Calculated properties

A15 Mo3Ge; LDA (remark: doubtful); density of states within about 0.2 eV of the Fermi level: 0.514 states/eV per atom
GeSi3 in P3m1, trigonal, -1.6% isotropic strain within the (0001) plane; r2SCAN (remark: doubtful); electron effective mass: 0.24 electron masses